Computed values

SnGe [Pmm2, no. 25] was studied in LDA, where its density of states within about 0.2 eV of the Fermi level equals 0.116 states/eV per atom.
Within PBEsol, the (110) surface of BaMnAu2 [P4/mmm] (7.3 Å film) is found to have a density of states within about 0.2 eV of the Fermi level of 0.651 states/eV per atom, a spin polarisation near the Fermi level of -42.91 % and a largest spin moment on one atom of 4.039 μB.